DFT results

1. near-interface V_Si at SiO2/4H-SiC(1-100), in 4H-SiC, 1.9 Å from interface 1, site coordinated by 4 C: HISS (remark: one site in one model; a metastable level in HSE06; the same calculation in HSE06 missed its lab check) -1/-2 trap level above the valence band edge of 4H-SiC 2.89 eV